Crystal; Case; Functional; Remark; Infrared intensity (per cell, field normal to the surface) [km/mol]
α-quartz SiO2(10-10) covered with vicinal silanols at a density of 7.6 nm⁻²; "band of the rock of CH3 bonded to Si (the highest in wavenumber of 3 such; 3 modes per cell) at the reacting site after the step O-H* + SiMe3(NMe2) → O-SiMe3* + HNMe2, supercell cross-section 1.3 nm²"; r²SCAN+rVV10; "not checked against measurements; the product may have lower forms"; 79